Calculated properties

Crystal	Case	Functional	Remark	Ga 2p ΔBE spread (1σ over the 5 selected sites that are Ga) [eV]
a-InGaZnO₄ (low density, 4.75 g/cc)	metal with a share of the trapped electrons at interstitial H (charge -1; with two electrons trapped on metals)	r²SCAN ΔSCF	not checked against measurements; a learned potential made the glass; some sites may ionize in a larger cell; most sites include a lasting rearrangement of the glass; most sites are probably less stable than at charge +1	0.25